NH$_2$-terminated α-cristobalite SiO$_2$(101) (4.9 NH$_2$/nm²), band of the antisymmetric deformation of CH3 bonded to N (mixed with the antisymmetric deformation of CH3 bonded to C; 6 modes per cell) at the reacting site after the step N-H* + Hf(NEtMe)4 → N-Hf(NEtMe)3* + HNEtMe, cell area 1.6 nm²; PBEsol (remark: not checked against measurements; one of several forms of this termination; the product may have lower forms; rough, from few k-points); infrared band strength per cell, summed over the two in-plane axes 35 km/mol